Simulation summary

crystal & system & functional & remark & result \\
\hline
amorphous InGaZnO4 & Zn atom (neighbours O at 1.94, 2.00, 2.03 and 2.09 Å; H at 1.72 Å; nearest metal Zn at 2.85 Å; 1.72 Å from the defect) at interstitial H (charge 0; as H on metal; nearest metals Zn at 1.7 Å, In at 2.1 Å, In at 2.7 Å, In at 3.1 Å and Ga at 3.3 Å) & DFT-r2SCAN & a learned potential made the glass; the structure isn't a minimum in HSE06; the isotropic part lacks core polarization; this form is never the stable one in HSE06 & isotropic value of the ⁶⁷Zn hyperfine A tensor -33.6 MHz; smallest-magnitude principal component of the zinc-67 hyperfine interaction -19.6 MHz; principal ⁶⁷Zn hyperfine coupling constant of intermediate magnitude -32.2 MHz; ⁶⁷Zn hyperfine principal value (largest in magnitude) -48.9 MHz \\
(110)-oriented 180° domain boundary in polar orthorhombic HfO$_{2}$, space group Pca2_1 & a twin that exchanges a and b, by the operation (b,-a,-c) & DFT-r2SCAN & not checked against measurements; the cell's two walls differ & wall energy 539.4 mJ/m²; areal energy barrier for the whole domain wall to move by one step, oxygen not leaving its cation tetrahedron 130.3 mJ/m² \\
the reaction CHC* → C2* + H* on Al/Ir-terminated IrAl(110) & - & harmonic transition-state theory on r2SCAN+rVV10//rev-vdW-DF2 & the same calculation in rev-vdW-DF2 missed its lab check on barriers & log10 of the forward rate constant in s⁻¹ at 200 °C 3.0; log10 of the forward rate constant in s⁻¹ at 300 °C 4.8; log10 of the forward rate constant in s⁻¹ at 400 °C 6.1; log10 of the backward rate constant in site⁻¹ s⁻¹ at 300 °C and unit coverages 3.0 \\
beryllium- and titanium-codoped wurtzite AlN, with 12.5% and 12.5% of cation sites occupied, respectively & σ = 0, monodomain, single SQS configuration, Al$_{36}$Be$_{6}$Ti$_{6}$N$_{48}$ & DFT-HSE06 & the same calculation in r2SCAN+rVV10 missed its lab check & 33 component of the piezoelectric strain tensor d 11.0 pm/V; 31 component of the piezoelectric strain tensor d -3.7 pm/V; 15 component of the piezoelectric strain tensor d -1.5 pm/V; effective thin-film piezoelectric constant d33,f, clamped in plane, along c 7.68 pm/V \\
atomic Br adsorbed on Mo/Si-terminated tetragonal MoSi2(110) & - & optB88-vdW//rev-vdW-DF2 & the same calculation in rev-vdW-DF2 missed its lab check & E$_{ad}$ (negative = bound) -3.31 eV; formation energy with HBr(g) and H$_{2}$(g) as reference states -1.69 eV \\
Si(100)-(2×1) with one OH and one H coadsorbed on each dimer in a non-alternating arrangement along the row & surface Si atom (bonded to H and 2 Si, and to C of the adsorbate; 1.4 Å below the adsorbate-free surface's top heavy atom) beside reacted C2H4 (inserted into a surface Si-Si bond), at a coverage of 0.85/nm² & HSE06 ΔSCF on r2SCAN+rVV10 geometries & other products may be lower & Si 2p3/2 binding energy (referenced to the vacuum level of the adsorbate-free surface, calibrated to one measured line) 104.06 eV; Si 2p3/2 chemical shift referenced to the substrate's own Si 2p3/2 line 0.38 eV \\
germanium (space group Fd-3m) substitutionally doped with arsenic to 3.4×10²⁰ atoms/cm³ (0.781 atomic percent) & periodic arrangement of neutral dopant atoms, undoped bulk r2SCAN cell dimensions, without spin-orbit coupling, E$_{CBM}$ evaluated at L & DFT-r2SCAN & the same calculation in HSE06 missed its lab check; the band edge that is followed isn't the host's outermost in this method & calculated E$_{g}$(charged) − E$_{g}$(neutral) for the undoped host with as many extra electrons in jellium -0.003 eV \\
asymmetric Σ17 61.9° (1 $\bar{5}$ 5)/($\bar{7}$ $\bar{1}$ 1) GB in fluorite-type CoSi$_{2}$ with interstitial C & 107 sites prescreened with a machine-learned potential, this one at rank 35 from the most stable, 0.99 solute atoms per square nanometre & DFT-r2SCAN & it moved off that site as it relaxed; may depend on the cell's size & nearest-neighbour C–Si spacing (minimum) 1.84 angstrom; QTAIM (Bader) atomic charge of the C solute -2.36 e; atomic volume of the C solute (Voronoi) 10.0 Å3 \\
α-quartz SiO2(0001) with 9.7 geminal silanols per nm² & etch step (*O)2Si(OH)2 + COF2(g) → (*O)2SiF(OH) + COF(OH)(g) (COF2 replacing OH), 1.44 nm² cell & r2SCAN+rVV10 & not checked against measurements & reactant adsorption energy before reaction (negative means binding) -0.35 eV; reaction energy from the separated reactants to the separated products -0.49 eV; final-state energy before desorption, relative to the separated reactants -1.30 eV; energy of the desorbed gaseous product relative to its adsorbed state 0.81 eV \\
gaseous MoCp(OMe)2 & name: (cyclopentadienyl)dimethoxomolybdenum & ωB97M-V//ωB97X-D3(BJ) & spin-contaminated & Mo 4d contribution to the orbital from which the electron is removed in vertical ionisation 71 %; O 2p contribution to the orbital from which the electron is removed in vertical ionisation 15 %; C 2p contribution to the orbital from which the electron is removed in vertical ionisation 8 %; RMS radius of the orbital vacated by vertical ionization 1.5 angstrom \\
Mn segregated at the fcc Cu Σ5 (310)[001] symmetric tilt GB & substitutional (Cu replaced), solute loading 1.24 atoms per nm² & r2SCAN + Landauer transport & this method missed its lab check on pure metals' clean boundaries; the functionals differ widely on the added resistance; what a magnetic solute adds depends strongly on the functional; may not be converged & spin-up specific resistance 0.295 fΩ m²; RA_↓ 0.360 fΩ m² \\
the gas-phase dissociative ionization e⁻ + SbH2(NH2) → SbH2 + NH2⁺ + 2 e⁻ & - & r2SCAN-D4//ωB97X-D3(BJ) & not checked against measurements & E$_{th}$ (thermochemical, 0 K) 13.45 eV \\
Sb-for-Si substitution at an undercoordinated Si site (three Si–N back bonds, one dangling bond) near the interface in SiO$_{2}$-capped Si$_{3}$N$_{4}$ & 6.8 Å from interface 1 on the amorphous Si$_{3}$N$_{4}$ side & DFT-HSE06 & one site in one model & net spin moment of the cell at charge 0 0.00 μ_B; shortest bond length of the Sb atom, to N, charge state 0 2.059 angstrom; net atomic charge on the Sb atom from IAO population analysis, charge state 0 1.24 e \\
Rh(CH$_{2}$CHCH$_{2}$)(CO)$_{2}$ + Zn(C$_{2}$H$_{5}$)$_{2}$ → Rh(C$_{2}$H$_{5}$)(CO)$_{2}$ + Zn(CH$_{2}$CHCH$_{2}$)(C$_{2}$H$_{5}$) (gas-phase ligand exchange) & - & ωB97M-V//ωB97X-D3(BJ) & not checked against measurements & ΔH$_{r}$(T = 298 K) 93.9 kJ mol⁻¹; Gibbs free energy change for the reaction at 100 °C and 1 bar 88.9 kJ mol⁻¹; Gibbs free energy change for the reaction at 200 °C and 1 bar 87.6 kJ mol⁻¹; Gibbs free energy change for the reaction at 300 °C and 1 bar 86.4 kJ mol⁻¹; Gibbs free energy change for the reaction at 400 °C and 1 bar 85.2 kJ mol⁻¹ \\
gas-phase dissociative ionization e⁻ + RhCp(SMe2) → RhCp⁺ + Me2S + 2 e⁻ & - & B2GP-PLYP-D3(BJ)//ωB97X-D3(BJ) & not checked against measurements; a ground state's spin is unsure & E$_{th}$ (thermochemical, 0 K) 7.87 eV \\
β-silicon nitride & interstitial silicon, charge +3, Cs symmetry, local vibrational mode: the highest of 2 found about its light atoms, mostly of atoms other than the defect's Si, in a phonon gap & DFT-r2SCAN & its lab check passed, but had no case like this; further local modes may be missing; may lie within the host's longitudinal optical band & harmonic vibrational frequency 778 1/cm; harmonic wavenumber after ¹⁴N → ¹⁵N isotope substitution at an N site 1.94 Å from the defect Si atom 767 1/cm \\
the reaction Ru(CH2CHCH2)2(cod)* → Ru(cyclo[CCH2CH2CHCHCH2CH2CH])(CH2CHCH2)2* + H* on Ru(0001) & cod: 1,5-cyclooctadiene & r2SCAN+rVV10//rev-vdW-DF2 & this method puts whole depositions too far uphill & ΔE$_{r}$ (each adsorbed species calculated separately) -2.75 eV \\
gaseous RuHF & name: fluorohydridoruthenium & ωB97M-V//ωB97X-D3(BJ) & a ground state's spin is unsure & spin degeneracy of the electronic ground state 5 \\
the gas-phase reaction GeH3(OiPr) → GeH2(OiPr) + H & - & PBE0-D3(BJ) & - & bond dissociation energy at 298 K (as an enthalpy) 330.1 kJ mol⁻¹; reaction entropy at a temperature of 298 K and a pressure of 1 bar 117 J/(mol K) \\
zinc-blende ZnTe & diffusion of interstitial hydrogen, path: the lowest for long-range travel, charge -1 & DFT-r2SCAN & a rival form or path lies close; not checked against measurements & energy barrier to migration with the cell volume changed hydrostatically by -1.5% 0.963 eV; energy barrier to migration with the cell volume changed hydrostatically by +1.5% 0.992 eV; minimum hopping barrier among orientations at ε$_{biaxial}$ = -2% in the (001) plane 0.859 eV; minimum hopping barrier among orientations at ε$_{biaxial}$ = +2% in the (001) plane 0.795 eV; E$_{m}$ under [110] uniaxial stress at -1% strain (most favourable orientation) 0.960 eV; E$_{m}$ under [110] uniaxial stress at +1% strain (most favourable orientation) 0.859 eV \\
amorphous indium gallium zinc oxide with an atomic ratio of In:Ga:Zn = 4:1:1 & O atom (neighbours In at 2.05 Å (which has 5 O), In at 2.08 Å (6 O), In at 2.11 Å (6 O)), defect-free quenched configuration #3, spectral broadening 1 eV, measured ZnO peak used as the energy calibration standard & r2SCAN with half a core hole & not checked against measurements; a learned potential made the glass & cross section at the 1st of 2 maxima in the O K-edge NEXAFS spectrum 0.96 Mb; O K-edge absorption cross section at the 2nd of 2 peaks 0.90 Mb \\
free-standing Hf$_{0.5}$Zr$_{0.5}$O$_{2}$ slab (parent phase: tetragonal P42/nmc, orientation: (110), cation layers: 3) & 3.6 x 3.6 x 5.2 Å reference cell for hkl, interleaved Hf and Zr planes, uncovered surfaces & r2SCAN+rVV10 & not checked against measurements & bulk energy of the parent phase with respect to monoclinic P21/c bulk 94.9 meV per cation \\
TiN (100), bare & reaction HfCl4 → HfCl3* + Cl* at a full inhibitor layer of ethanol (bound by EtOH → C2H5O* + ½ H2; 6.7 per nm²), less one molecule per cell,, slab cell with a surface area of 1.78 nm² & r2SCAN+rVV10 & - & length of the reacting Hf–Cl bond in the transition-state structure 3.14 angstrom; length of the reacting Hf–N bond in the transition-state structure 2.75 angstrom; length of the reacting Cl–Ti bond in the transition-state structure 2.73 angstrom \\
O$_{3}$ on acac-precovered Ir(111) (3.1 acac/nm²) & 1.61 nm² cell, acac: acetylacetonate & rev-vdW-DF2 & this method missed its lab check on clean surfaces; the layer rearranges into a higher form than its reference, and a lower one may exist; an adsorbed state may be short-lived; it may split as it lands; the layer has a lower arrangement that the search missed; the search may have missed a lower arrangement of the layer & E$_{ad}$ (negative = bound) -2.72 eV \\